Simulation summary

## Ru2Al3 in I4/mmm, Ga migration by the vacancy mechanism, on Ru's site, paired with a vacancy of Ru
r²SCAN results
remark: not checked against measurements
vacancy–solute binding energy, positive for attraction: 0.46 eV

## wurtzite Al$_{0.67}$Sc$_{0.33}$N(0001) capacitor with short-circuited Mo(110) electrodes, 8 cation planes thick, ordered alloy with zigzag chains of the rarer cation, bcc Mo strained to fit the film, abrupt single-domain model, with Sc in place of all the outermost cations at its top interface, polarized away from the top interface
r2SCAN+rVV10 results
remark: the same calculation in HSE06 missed its lab check; carriers spilled into the film in r2SCAN+rVV10, so barriers and fields reflect a pinned band edge, not the interface
Schottky barrier for electrons Φ$_{Bn}$ (P away from the contact): -0.47 eV
E$_C$ − E$_F$ at the interface that the polarisation points towards: 1.61 eV
depth of the valence-band maximum below the electrode Fermi level (P away from the interface): 3.95 eV
hole barrier Φ$_h$ at the interface with positive bound polarization charge: 1.87 eV

## ZnTe, Te vacancy (VTe), total magnetization (μB): 0 for q = +2, 1 for q = +1
DD-r2SCAN + one-dimensional multiphonon theory with HSE06 coupling results
remark: one charge is never the lowest (negative U); one vibration describes it poorly; from an extrapolated curve; such values missed their lab check badly, and real capture can be far faster
direct MPE electron capture cross section at 300 K (initial charge +2): 1.1e-13 cm²
direct NMP hole capture cross section, 300 K, charge state +1: 2.8e-18 cm²

## amorphous phase of In-Ga-Zn-O with 2:3:1 cation stoichiometry, O atom (bonded to 1 Ga and 2 Zn; 1.49 Å from the defect) at interstitial H (charge -1; as a hydroxyl; nearest metals Ga at 2.1 Å, Ga at 2.3 Å, In at 2.4 Å, Zn at 2.7 Å and Zn at 3.2 Å)
HSE06 on r2SCAN geometries results
remark: such values missed their lab check; a learned potential made the glass; the structure isn't a minimum in HSE06; metals trap two of the electrons, and in HSE06 such forms are almost never as stable as charge +1; the sign means little, as η is near 1
¹⁷O quadrupole coupling constant (C_Q): 2.34 MHz

## initially clean Ag(111) after adsorption of 13.9 O atoms per nm², cell area 0.86 nm²
r2SCAN+rVV10 results
remark: a rebuilt layer, which a real surface needn't reach; from a provisional projection
mean ICOHP before the modification step for the back bonds to silver that remain intact, at a lifted surface silver atom bonded to 2 of the added oxygen atoms: -0.60 eV
average back-bond ICOHP after modification (intact bonds to Ag only, lifted surface Ag coordinated to 2 added O): -0.31 eV

## CdTe, complex formed by As substituting for Te and P substituting for Te (AsTe–PTe), charge +1, Cs symmetry, local vibrational mode: the 3rd highest of 4
PBEsol at r2SCAN's lattice results
harmonic vibrational frequency (64-site supercell, single k-point): 240 1/cm

## unsupported 8-cation-layer HfO$_2$ (101) slab cleaved from the monoclinic P21/c phase, double-sided H$_2$O adsorption, 3 per side per 41 Å² cell
r2SCAN on r2SCAN+rVV10 geometries results
remark: not checked against measurements
formation energy relative to monoclinic P21/c bulk and gas-phase H$_2$O at 0 K: -3.0 meV per cation

## bare (10$\bar{1}$0) face of GaN, C atom (bonded to 3 H and Al; one of 2 alike) of intact adsorbed AlMe2(OiPr), surface coverage 1.01 nm⁻²
r2SCAN+rVV10 results
remark: at best metastable, as a reacted form is lower
min. C-H bond distance: 1.09 Å
largest bonded C–H distance: 1.10 Å
d_C-Al: 1.97 Å
height above the topmost non-hydrogen atom of the adsorbate-free surface: 2.9 Å

## quartz-type GeO$_2$, Rh substituting for Ge (RhGe)
HSE results
lowest stable charge state: -1 e

## transition state of the gas-phase ligand exchange Sb(N(CH3)2)3 + BH3 → SbH(N(CH3)2)2 + BH2N(CH3)2, on the singlet surface
ωB97X-D3(BJ) results
B-N distance (forming bond): 1.50 Å
Mayer bond order (MBO) of the B–N bond being formed: 0.92

## first transition state in the aqueous cleavage of the Ge-O bond of GeH2(GeH3)-OH (a cluster model of germanium) by water, 3 further explicit waters, in pure water, associative path; at this point: Ge-O forms and 2 H transfers
B3LYP-D4/C-PCM results
r(Ge–O_leaving): 2.095 Å
absolute value of the imaginary frequency: 426 1/cm
Ge-O distance (forming bond): 2.242 Å
angle θ between the incipient bond and the bond to the leaving group (LG): 169 deg

## threefold-coordinated Si atom (O_3≡Si•) near the interface of SiO$_2$ on Si(001) (model 4), 3.3 Å into the amorphous SiO2 from interface 1, total charge +1, reaction: Si-H + H on an anion → bare Si + H2
HSE06 + transition-state theory with a kT/h prefactor results
remark: one path at one site in one model; this method missed its lab check
log₁₀ of the forward reaction rate (s⁻¹) including zero-point energy at 125 °C: 1.8
log₁₀ of the forward reaction rate (s⁻¹) including zero-point energy at 400 °C: 6.6
log10(k$_{rev}$/s⁻¹) with zero-point energy correction at 125 °C: 10.5
log10(k$_{rev}$/s⁻¹) with zero-point energy correction at 400 °C: 11.7

## HfOF$_2$ in amorphous form, reaction Hf(NMe2)* + F* + HNMe2(g) → Hf(NMe2)2* + HF(g) at a top Hf atom (originally bonded to 6 F), cell area 1.39 nm²
HSE06-D3(BJ)//r2SCAN+rVV10 results
remark: not checked against measurements; one site of one small amorphous model
ΔE of ligand uptake: 0.59 eV

## zincblende GeSi in F$\bar{4}$3m, Nb substituting for Si (NbSi)
DD-RSH-CAM results
off-centre displacement of the Nb atom at charge 0: 0.37 Å

## β-Si3N4(0001) with 6.0 NH2 and 6.0 NH per nm², after adding 5.3 HCl per nm², one impact of a neutral 25 eV Ar atom, incident along the normal, on a line that passes 1.56 Å from Cl 2.5 Å above the top and 0.60 Å from H 0.7 Å above the top, slab at 0 K
r²SCAN results
remark: not checked against measurements; a longer run might end differently; one trajectory, not a mean
post-impact energy of the relaxed slab and all species leaving it, kinetic energy excluded, with respect to the original slab and the isolated projectile: 0.43 eV

## In-Zn-O in the amorphous phase (In:Zn at. ratio 1:5), O atom (bonded to 4 Zn; 3.19 Å from the defect) at interstitial H (charge -1; as a hydroxyl; nearest metals Zn at 2.4 Å, Zn at 2.6 Å, Zn at 2.7 Å, Zn at 2.9 Å and Zn at 3.0 Å)
r²SCAN results
remark: such values missed their lab check; a learned potential made the glass; it may ionize in a larger cell; metals trap two of the electrons, and in HSE06 such forms are almost never as stable as charge +1
¹⁷O quadrupole coupling constant (C_Q): 1.78 MHz
quadrupolar asymmetry parameter η$_Q$: 0.69

## ZrN in Fm$\bar{3}$m, Os substituting for Zr (OsZr), chemical potentials bounded by the elemental phases or spontaneous vacancy formation, competing compounds not considered
PBEsol on r2SCAN geometries results
remark: not checked against measurements
defect formation energy of dissolved Os, Zr-rich chemical potentials, bulk Os reference: 5.66 eV
defect formation energy of dissolved Os, N-rich chemical potentials, bulk Os reference: 2.69 eV

## post-reaction complex for the gas-phase ligand metathesis WBr₅ + Al(CH₃)₃ → W(CH₃)Br₄ + Al(CH₃)₂Br, doublet
ωB97M-V//ωB97X-D3(BJ) results
remark: not checked against measurements; strong spin-orbit coupling is left out
ΔH_298 with respect to the isolated reactants: -154.6 kJ/mol

## wurtzite BeO in P63mc, As on O's site, neutral, 1 unpaired electron
GGA-PBEsol results
remark: its small supercell probably lowers the symmetry; from a small supercell, whose images affect the defect strongly; rough, as an atom is too loosely held to be harmonic
bond-stretching force constant k between As and its nearest Be neighbor: 13.9 eV/Å²
As–Be stretching force constant for the 2nd nearest Be atom: 12.5 eV/Å²
As–Be bond-stretching force constant k (3rd closest Be atom): 8.4 eV/Å²
k$_{stretch}$(As–Be) for the 4th nearest Be: 9.4 eV/Å²

## polar orthorhombic HfO$_2$ (No. 29) with 3.12% of the anions replaced by C and 3.12% of the O sites vacant to balance charge, zero stress, Hf$_{32}$C$_2$O$_{60}$ supercell, single domain, axis 1 ∥ long axis, axis 3 ∥ P (fluorite reference)
GGA-PBEsol results
remark: not checked against measurements
elastic constant C$_{44}$: 83 GPa
elastic constant C$_{55}$: 84 GPa
elastic constant C$_{66}$: 120 GPa

## Ga-Zn-O in the amorphous phase (Ga:Zn at. ratio 2:1), O atom (bonded to 2 Ga and 1 Zn; 2.77 Å from the defect) at an O vacancy holding one H (charge +1; as H on metal; the missing O was bonded to 3 Ga; nearest metals Ga at 1.8 Å, Ga at 1.9 Å, Ga at 2.9 Å, Ga at 3.5 Å and Zn at 3.5 Å)
HSE06 on r2SCAN geometries results
remark: such values missed their lab check; a learned potential made the glass
¹⁷O quadrupole coupling constant (C_Q): 5.02 MHz

## [Sn(H$_2$PO$_4$)(OH)$_3$(H$_2$O)$_2$](aq) + H$_3$PO$_4$(aq) = [Sn(H$_2$PO$_4$)$_2$(OH)$_2$(H$_2$O)$_2$](aq) + H$_2$O, ligand, in any protonation state: phosphate
ωB97M-V/SMD//B3LYP-D4 with 12 explicit outer waters results
remark: not checked against measurements, and ωB97M-V/SMD's mean absolute error on binding constants is 2.5 log units
log K$_{eq}$ at 25 °C: 1.7
standard reaction Gibbs energy at 25 °C: -9.9 kJ/mol

## the reaction Al(C2H5)(Cp)* → Al(C2H5)* + (Cp)* on Al/Rh-terminated RhAl(110)
harmonic transition-state theory on rev-vdW-DF2 results
remark: this method missed its lab check on barriers; an adsorbate's ring lies on the surface, and has nearly left its metal
log10 k$_{fwd}$ (s⁻¹) at 200 °C: 10.5
log10 k$_{fwd}$ (s⁻¹) at 300 °C: 11.0
log10 k$_{fwd}$ (s⁻¹) at 400 °C: 11.4

## one F atom replacing one O atom in a-InGaZnO$_4$, on O site, pre-defect bond distances 2.02 Å to Ga and 2.11/2.16/2.29 Å to In
HSE06 (relaxed in HSE06) results
remark: a learned potential made the glass; not checked against measurements; one site in one model
Fermi level, counted upwards from the conduction band minimum, at which the ion takes two electrons and parts into a neutral O vacancy and a distant ion (charge +1): 0.59 eV

## cubic boron monoarsenide in F-43m, Cu atom occupying a B lattice site, total magnetic moment 1 μB for q = -1 and 0 μB for q = -2
HISS results
remark: from an extrapolated curve; such barriers missed their lab check, and real ones can be far lower
classical hole capture barrier at charge -2 from the configuration coordinate diagram: 2.05 eV

## a single Ti adatom on graphene under 3% of biaxial tension
rev-vdW-DF2 results
remark: the same calculation in r2SCAN+rVV10 missed its lab check on metal adatoms; a closer site of lower spin may have been missed
adsorption energy relative to the free atom (negative = bound): -2.092 eV

## vacancy-compensated layered hexagonal ZnO (buckling fixed at zero, 8.33 cation% Li, 4.17% of O sites vacant), stress-free, Zn$_{44}$Li$_4$O$_{46}$ SQS supercell, one configuration
r²SCAN results
remark: not checked against measurements
unit-cell dimension a: 3.431 Å
c lattice parameter: 4.405 Å

## IrSi in Pnma, Zn in solid solution, chemical potentials bounded by the elemental phases or spontaneous vacancy formation, competing compounds not considered
optB86b-vdW on r2SCAN geometries results
remark: not checked against measurements
equilibrium interstitial diffusion activation energy Q in the Ir-rich limit, measured from its lowest-energy site: 2.12 eV
equilibrium interstitial diffusion activation energy Q in the Si-rich limit, measured from its lowest-energy site: 2.88 eV

## GeO$_2$/Ge(001) interface, Ge atom (bonded to 3 O at 1.75 to 1.79 Å; 0.0 Å from the defect's centre; 3.6 Å into the amorphous GeO2 from the interface) at a Ge dangling bond (backed by three O) (charge 0; spin moment 1 μB; 3.6 Å into the amorphous GeO2 from the interface) in a stack
HSE results
remark: one small model of the interface
IAO partial charge on Ge in the ground state: 1.24 e

## diamond cubic Si in Fd-3m, interstitial B, charge -1
r²SCAN results
remark: rough, as its electronic state depends on the k-points
nearest-neighbor B–Si distance: 1.93 Å
bond-stretching force constant k between B and its nearest Si neighbor: 12.0 eV/Å²
interatomic distance r_B–Si (2nd nearest Si): 2.00 Å
B–Si stretching force constant for the 2nd nearest Si atom: 9.6 eV/Å²
boron–silicon separation for the 3rd to 4th closest neighbouring silicon atoms: 2.07 Å
B–Si stretching force constant for the 3rd to 4th nearest Si atoms: 5.3 eV/Å²

## elementary step SiI$_3$* → SiI$_2$* + I* on the Si-terminated (210) surface of HfSi (cell with b < c < a)
harmonic transition-state theory on r2SCAN+rVV10//rev-vdW-DF2 results
remark: the same calculation in rev-vdW-DF2 missed its lab check on barriers; an adsorbate has partly split; further bonds break past the saddle
log10 k$_{fwd}$ (s⁻¹) at 200 °C: 12.1
log10 k$_{fwd}$ (s⁻¹) at 300 °C: 12.1
log10 k$_{fwd}$ (s⁻¹) at 400 °C: 12.1

## cubic SrTiO$_3$ (Pm-3m) with Zr/(Zr+Ti) = 12.5% (2.1×10²¹ cm⁻³), periodically doped with neutral impurities, r2SCAN cell parameters from before doping, excluding SOC
TASK on r2SCAN geometries results
remark: not checked against measurements; forms that distort the whole host were lower
calculated eigenvalue gap between occupied and empty bands of the doped system on the k-mesh used: 2.816 eV